Q: What does RPBE//rev-vdW-DF2 give for I(ads) as an atomic adsorbate on Si-terminated NbSi$_{2}$(10-12) (remark: the same calculation in rev-vdW-DF2 missed its lab check)?
A: The adsorption energy (negative if bound) is -2.25 eV and the formation energy (against HI(g) and H2(g)) is -1.22 eV.

Task: estimate the r²SCAN+rVV10 result for an inhibitor layer of chlorotrimethylsilane (bound by SiMe3Cl + H* → SiC3H9* + HCl) on amorphous SiO2 with 4.1 OH per nm² (1.45 nm² cell, 0.7 molecules per nm²) (remark: one patch of a glass that a learned potential made; the slab has a lower form; this layer may not form).
Answer: fraction of the surface covered by the molecules' van der Waals spheres 0.20, diameter of the widest opening 10.1 Å and mean height of the molecules' top atoms above the surface 2.7 Å

Q: What does r2SCAN give for interstitial B at the (113) twin boundary in C54 TiSi2 (2.79 solute atoms per nm², with a the shortest axis and c the longest)?
A: The shortest B-Si distance is 2.00 Å, the shortest B-Ti distance is 2.40 Å, the Bader charge of the B solute is -2.07 e and the expansion normal to the boundary, relative to the clean one is 0.02 Å.

Task: estimate the r2SCAN result for the hcp Ru (11-21)[1-100] symmetrical tilt grain boundary containing N (at interstitial sites, 4.77 atoms nm⁻² of solute) (remark: the solute changed the boundary's structure).
Answer: shortest N-Ru distance 1.92 Å, Bader charge of the N solute -1.03 e and expansion normal to the boundary, relative to the clean one 0.26 Å

Task: estimate the r2SCAN result for an In atom (neighbours O at 2.06, 2.08, 2.17, 2.20 and 2.23 Å; nearest metal Zn at 2.90 Å) in a-InZnO (In:Zn = 1:2) (melt-quench model no. 2, without defects) (remark: not checked against measurements; a learned potential made the glass).
Answer: initial-state In 1s binding-energy shift (relative to its element's mean in the defect-free film) 0.23 eV

Task: estimate the r²SCAN on r²SCAN+rVV10 geometries result for the reaction Ta-O + HF → Ta-F + H-O of one molecule with one Ta-O bond in amorphous Ta2O5 (at one 1.89 Å bond picked for a low product, with the attacked Ta bonded to 6 O, and the leaving O to 2 Ta at an angle of 151° to the bond) (remark: the same calculation in r2SCAN+rVV10 missed its lab check on reaction energies; a learned potential made the glass; other bonds change too; the search is unsure in glasses with a metal; the molecule splits at another bond first; the attacked bond doesn't fully break).
Answer: reaction energy (from the free gas and the empty glass, negative if favourable) -1.20 eV

Q: What does CCSD(T)//ωB97X-D3(BJ) give for the gas-phase dissociative ionization e⁻ + Se(vinyl) → Se⁺ + C2H3 + 2 e⁻ (remark: not checked against measurements)?
A: The thermochemical threshold energy at 0 K is 12.72 eV.

Task: estimate the r2SCAN result for antimony-doped R3m InGaZnO$_{4}$ with a dopant concentration of 1.4×10²¹ cm⁻³ (11.1% of the zinc sites) (crystal with separate Ga and Zn layers, neutral dopants in a periodic supercell, undoped r2SCAN lattice parameters, without SOC) (remark: not checked against measurements).
Answer: shift of the valence band edge on doping (aligned at the host's cores) -0.157 eV, spectral weight kept by the valence band edge 78 %, share of the valence band edge on Sb 0.3 %, shift of the conduction band edge on doping (aligned at the host's cores) 0.580 eV, spectral weight kept by the conduction band edge 52 % and share of the conduction band edge on Sb 15 %